Simulation summary

Task: estimate the RPBE//rev-vdW-DF2 result for the surface step cod* + O* → cyclo[CH2CH2CHCHCH2CHCHCH]* + OH* on Rh(100) (cod: 1,5-cyclooctadiene) (remark: not checked against measurements).
Answer: energy of reaction with all species adsorbed separately -0.58 eV

Task: estimate the vdW-DF2 result for dimethylamine on bare TiC (100) (undissociated, 0.82 molecules/nm²) (remark: the same calculation in r2SCAN+rVV10 missed its lab check).
Answer: binding energy to the surface (negative if bound) -0.91 eV

Q: What does PBEsol on HSE06 geometries give for lithium in an interstitial position adjacent to a lithium substitutional on gallium (Li_i–Li_Ga) in monoclinic gallia (charge 0, spin 1/2, on the Ga site with 4 O at a mean 1.84 Å, about C1 symmetry, nucleus: Ga with 4 O at 1.81 to 1.88 Å, 1.88 Å from the atom with the most spin) (remark: a lower, rearranged state exists; the isotropic part lacks core polarization)?
A: The gallium-69 contact hyperfine constant is -65.7 MHz and the axial hyperfine coupling constant b of ⁶⁹Ga (with A∥ = a + 2b) is 1.25 MHz.

Task: estimate the HSE06 ΔSCF on r²SCAN+rVV10 geometries result for a Ga atom (in C2H6Ga; bonded to 2 C, and to Ge of the surface) of reacted GaMe3 (split into C2H6Ga (on Ge) and CH3 (on Si)) on p(2×2) asymmetric-dimer phase of clean Si0.5Ge0.5(100) (coverage 0.82 × 10¹⁴ cm⁻²) (remark: not checked against measurements; one random arrangement of the alloy; other products may be lower).
Answer: ΔE_B(Ga 2p3/2) with Ga bonded to 3 C in gas-phase GaMe3 as zero -1.10 eV

Task: estimate the r²SCAN+rVV10 result for the band of the antisymmetric C-H stretch of CH3 bonded to In (4 modes per cell) at the reacting site after the step Hf-O-H* + InMe3 → Hf-O-InMe2* + CH4 (earlier: HfCl4 binds at O-H and loses Cl as HCl, then H2O replaces the grafted group's Cl with OH, releasing HCl (three times)) on (101)-oriented alpha-cristobalite SiO2 with 4.9 Q3 Si-OH surface sites per nm² (cell area 1.6 nm²) (remark: not checked against measurements; the product may have lower forms).
Answer: IR intensity per cell with the field normal to the surface 8.3 km/mol

Task: estimate the r²SCAN+rVV10 result for AlEt3 adsorbed on bare AlN(10-10) (undissociated, 1.08 molecules/nm²) (remark: not checked against measurements; partly dissociated, with a bond stretched by over 18%; counts from the monomer, though the vapour can be largely dimers; at best metastable, as a reacted form is lower in r2SCAN+rVV10).
Answer: binding energy to the surface (negative if bound) -3.55 eV

Task: estimate the r2SCAN result for a cerium substitutional on aluminum (CeAl) in YAl3N4 (space group No. 8) (atomically ordered alloy, substitution at the 2a Wyckoff site, 4 neighbouring N atoms, average site–N distance 1.96 Å) (remark: the spin is unsure).
Answer: no. of unpaired e⁻ (charge +1) 0.0, no. of unpaired e⁻ (charge 0) 1, no. of unpaired e⁻ (charge -1) 2, Ce site-projected magnetic moment inside the PAW augmentation sphere, defect charge 0 0.86 μ_B and Ce site-projected magnetic moment inside the PAW augmentation sphere, defect charge -1 1.17 μ_B

Q: What does r²SCAN+rVV10 give for a free-standing (010) slab of antipolar orthorhombic (Pbca) HfO2 with 6 cation layers (2 oxygen per 50 Å² of each face exchanged for 2 fluorine apiece, indices for lattice parameters 10.0, 5.2 and 5.0 Å) (remark: not checked against measurements; the bare film is only metastable)?
A: The total-energy change per oxygen atom of the bare film replaced by 2 F, with uptake of HF and release of H2O (exothermic if negative) is -3.243 eV and the ionisation potential shift relative to the clean slab (measured from the bulk valence band maximum, averaged over the two faces) is -0.92 eV.

Task: estimate the r²SCAN+rVV10 with HSE06 band edges result for molybdenum in an interstitial position (Mo_i) in cristobalite-like germanium(IV) selenide (space group No. 122) (remark: a lower state may be missing; less sure for a partly filled d or f shell).
Answer: (3-/2-) CTL above the VBM 1.95 eV and (3-/2-) CTL below the CBM 0.43 eV

Task: estimate the RPBE on r²SCAN geometries result for Rh migration by the vacancy mechanism in Ti2AlC (space group P63/mmc) (on Al's site, paired with a vacancy of Al) (remark: the same calculation in r2SCAN missed its lab check; diffusion in real samples may be far faster).
Answer: equilibrium-vacancy diffusion activation energy with μ_Al set to bulk Al 3.36 eV

Task: estimate the optB88-vdW//rev-vdW-DF2 result for Al(CH3CH(CH2)CH3)3 adsorbed on Al/Sc-terminated Al3Sc(111) precovered with 6.9 Br per nm² (surface cell area 2.03 nm²) (remark: the same calculation in rev-vdW-DF2 missed its lab check on clean surfaces).
Answer: ΔE_ads (negative for stable adsorption) -1.07 eV

Q: What does RPBE//rev-vdW-DF2 give for the SiH2F adsorbate on the Co/Si-terminated CoSi2(110) facet (remark: the same calculation in rev-vdW-DF2 missed its lab check)?
A: The energy of formation from HF(g), SiH4(g) and H2(g) is -1.57 eV.

Task: estimate the r²SCAN molecular dynamics result for the recoil ejection of H from the surface of clean Si(100)-p(2×2) (buckled dimers) + 3.4 HF/nm² (T = 0 K, cell area A = 1.18 nm², outward recoil ⊥ surface, H bound to 1 surface Si, height −0.08 Å relative to the topmost atom) (remark: this method missed its lab check on differences between elements' cohesive energies; from the kinematics of one elastic head-on hit from behind, so not a sputtering threshold).
Answer: minimum incident He ion energy to reach the recoil threshold 5.60 eV, minimum incident Ne ion energy to reach the recoil threshold 19.9 eV, minimum incident Ar ion energy to reach the recoil threshold 37.5 eV, minimum incident Kr ion energy to reach the recoil threshold 76.7 eV, minimum incident Xe ion energy to reach the recoil threshold 119 eV and threshold electron energy for knock-on ejection 1.65 keV

Task: estimate the LDA result for the polar Pca2₁ phase of ZrO2 with 6.25 cat.% Er and compensating vacancies on 1.56% of O sites (epitaxial constraint: polar phase (111), biaxial strain -2%, orientation of lowest energy for this phase, 1 SQS, Zr30Er2O63) (remark: not checked against measurements).
Answer: shortest lattice parameter of the pseudocubic cell 5.005 Å, intermediate axis length of the pseudocubic unit cell 5.032 Å and length of the longest pseudocubic cell edge 5.171 Å

Q: What does r²SCAN+rVV10 give for polar orthorhombic (Pca21) Hf0.5Zr0.5O2 with Mg on 3.12% of the cation sites and W on 3.12% of the cation sites (stress-free, one quasi-random Hf15Zr15MgWO64 cell, uniform polarization reversal through the tetragonal structure) (remark: the tetragonal structure is no minimum here, so the path may pass by others)?
A: The volume per cation site (TS) is 33.49 Å³ and the calculated energy band gap (at the transition state) is 3.16 eV.

Task: estimate the r2SCAN result for an As dangling bond (backed by two Ga and one In) with added OH near the interface of Al2O3 on In0.5Ga0.5As(110) (0.6 Å into the In0.5Ga0.5As from interface 1, the upper (110) face of In0.5Ga0.5As against Al2O3) (remark: one site in one model; one charge is only metastable; a lower structure may be missing; the passivant also bonds to other atoms; the passivant doesn't stay bonded at the defect; the defect moves or rebonds away from this site; a nearby site is lower; a lower state of another sort isn't counted; its depth differs with its charge; the same calculation in HSE06 missed its lab check).
Answer: 0/-1 trap level above the In0.5Ga0.5As valence band edge -0.55 eV

Task: estimate the HSE06 on r²SCAN geometries result for an O atom (bonded to 2 Ga and 2 Zn; 3.55 Å from the defect) at interstitial H (charge +1; as a hydroxyl; nearest metals Zn at 2.3 Å, Zn at 2.4 Å, Zn at 2.4 Å, Zn at 2.6 Å and Ga at 3.6 Å) in Ga-Zn-O in the amorphous phase (Ga:Zn at. ratio 1:1) (remark: such values missed their lab check; a learned potential made the glass).
Answer: ¹⁷O quadrupole coupling constant (C_Q) 1.69 MHz

Q: What does rev-vdW-DF2 give for the reaction (CH3)3CNH2* → CH3C(CH2)(CH3)NH2* + H* on Ir(111) precovered with 1.9 (EtCp) per nm² (1.61 nm² cell)?
A: The transition-state C–H bond length for the bond being broken is 1.49 Å, the absolute value of the transition-state imaginary frequency, frozen slab is 870 cm^-1, the net atomic Bader charges summed over the adsorbate in the transition state is 0.14 e and the E_ZPE(TS) − E_ZPE(IS) is -0.14 eV.

Q: What does transition-state theory with Eckart tunneling on PBE0-D3(BJ)//ωB97X-D3(BJ) give for the gas-phase addition Mo((CH3)3CN)2Cl2 + CH3OH → Mo((CH3)3CNH)((CH3)3CN)(CH3O)Cl2 (remark: not checked against measurements; may be far slower at low pressure)?
A: The decadic logarithm of the reaction rate constant in cm³ per molecule per second at 100 °C in the high-pressure limit is -20.1, the decadic logarithm of the reaction rate constant in cm³ per molecule per second at 200 °C in the high-pressure limit is -19.1, the decadic logarithm of the reaction rate constant in cm³ per molecule per second at 300 °C in the high-pressure limit is -18.4 and the decadic logarithm of the reaction rate constant in cm³ per molecule per second at 400 °C in the high-pressure limit is -17.9.

Q: What does r²SCAN+rVV10 give for a single Cu adatom on Al(111) with 0.25 ML Si substituted into the top layer (remark: the added element's arrangement is assumed)?
A: The shortest distance to an Al atom at the transition state of the lowest-barrier hop is 2.32 Å, the vertical distance above the clean surface's outermost atom at the saddle of the minimum-barrier hop is 1.56 Å and the adatom spin moment magnitude (Hirshfeld) at the lowest-barrier hopping saddle point is 0.00 μ_B.

Task: estimate the r2SCAN result for an O atom (bonded to 2 In and 1 Ga; 2.59 Å from the defect) at an O vacancy holding one H (charge +1; as H on metal; the missing O was bonded to 3 In and 1 Ga; nearest metals In at 2.0 Å, In at 2.4 Å, Ga at 2.5 Å, In at 2.6 Å and In at 2.8 Å) in In-Ga-O in the amorphous phase (In:Ga at. ratio 3:1) (remark: such values missed their lab check; a learned potential made the glass; includes a lasting rearrangement of the glass).
Answer: ¹⁷O quadrupole coupling constant (C_Q) 5.16 MHz and quadrupolar asymmetry 0.34

Task: estimate the HSE06-D3(BJ)//r²SCAN+rVV10 with a ωB97M-V cluster correction result for the reaction N-H* + Al(OMe)3 → N-Al(OMe)2* + MeOH (first ligand exchange) on β-Si3N4(0001) functionalized with 6.0 NH2 and 6.0 NH per square nanometer (1.50 nm² supercell) (remark: r2SCAN+rVV10 missed its lab check on barriers; a higher saddle may lie on the way; a lower path may exist).
Answer: ΔE‡ relative to the adsorbed reactants 1.65 eV, E_TS relative to the separated reactants -0.45 eV and ΔE‡_rev (adsorbed products → TS) 0.83 eV

Q: What does LAK on r²SCAN geometries give for an O atom (bonded to 2 In, 1 Ga and 1 Zn; 3.67 Å from the defect) at an O vacancy (charge 0; the missing O was bonded to 2 In and 1 Ga; nearest metals Ga at 1.6 Å, In at 1.8 Å, In at 2.5 Å, In at 3.3 Å and In at 3.5 Å) in amorphous InGaZnO_x (In/Ga/Zn molar ratio 4/1/1) (remark: such values missed their lab check; a learned potential made the glass)?
A: The ¹⁷O quadrupole coupling constant (C_Q) is -2.01 MHz.

Task: estimate the r²SCAN+rVV10 result for a Br atom (bonded to 3 W of the surface; one of 2 alike) of reacted TiBr4 (split into Br2Ti (on W) and 2 × Br (on W)) on bare W(110) (coverage 0.88 per nm²) (remark: other products may be lower).
Answer: minimum Br–W bond distance to the substrate 2.66 Å, d_max(Br–W) to the surface 2.74 Å and height along the surface normal, measured from the adsorbate-free slab's topmost heavy atom 2.1 Å